{"compound": "polar o-HfO2 with 6.25% of the cations replaced by Sn", "system": "(001) film with εxx = εyy = -2% in the film plane, one quasirandom Hf30Sn2O64 supercell, monodomain, index 1 for the long axis, index 3 for the polarization direction relative to fluorite", "method": "GGA-PBEsol", "remark": "not checked against measurements", "stiffness tensor element c44 [GPa]": 95, "stiffness tensor element c55 [GPa]": 100, "stiffness tensor element c66 [GPa]": 149}
{"compound": "polar o-ZrO2 with 6.25% of the cations replaced by Ti", "system": "(001) film with εxx = εyy = +1% in the film plane, one quasirandom Zr30Ti2O64 supercell, monodomain, index 1 for the long axis, index 3 for the polarization direction relative to fluorite", "method": "r²SCAN", "remark": "not checked against measurements", "stiffness tensor element c44 [GPa]": 79, "stiffness tensor element c55 [GPa]": 59, "stiffness tensor element c66 [GPa]": 98}
{"compound": "polar orthorhombic (Pca21) ZrO2 with S on 6.25% of the anion sites", "system": "fully relaxed (zero stress), Zr32O60S4 supercell, single ferroelectric domain, Voigt axes 1 ∥ long lattice vector and 3 ∥ P counted from fluorite", "method": "r²SCAN+rVV10", "remark": "not checked against measurements", "stiffness tensor element c44 [GPa]": 53, "stiffness tensor element c55 [GPa]": 88, "stiffness tensor element c66 [GPa]": 115}
{"compound": "polar orthorhombic (Pca21) Hf0.75Zr0.25O2 with Ga on 6.25% of the cation sites and compensating vacancies on 1.56% of the O sites", "system": "zero external stress, one Hf23Zr7Ga2O63 SQS supercell, one domain, index 1 for the long axis and 3 for the polar axis, pointing along P relative to fluorite", "method": "DFT-LDA", "remark": "not checked against measurements", "stiffness tensor element c44 [GPa]": 78, "stiffness tensor element c55 [GPa]": 76, "stiffness tensor element c66 [GPa]": 115}
{"compound": "polar orthorhombic (Pca21) ZrO2 with Gd on 6.25% of the cation sites and compensating vacancies on 1.56% of the O sites", "system": "(001) film with εxx = εyy = +2% in the film plane, one quasirandom Zr30Gd2O63 supercell, monodomain, index 1 for the long axis, index 3 for the polarization direction relative to fluorite", "method": "GGA-PBEsol", "remark": "not checked against measurements", "stiffness tensor element c44 [GPa]": 69, "stiffness tensor element c55 [GPa]": 59, "stiffness tensor element c66 [GPa]": 87}
{"compound": "polar orthorhombic (Pca21) ZrO2 with Nd on 6.25% of the cation sites and compensating vacancies on 1.56% of the O sites", "system": "(111) film with εxx = εyy = 0% in the film plane, one quasirandom Zr30Nd2O63 supercell, monodomain, index 1 for the long axis, index 3 for the polarization direction relative to fluorite", "method": "GGA-PBEsol", "remark": "not checked against measurements", "stiffness tensor element c44 [GPa]": 76, "stiffness tensor element c55 [GPa]": 71, "stiffness tensor element c66 [GPa]": 103}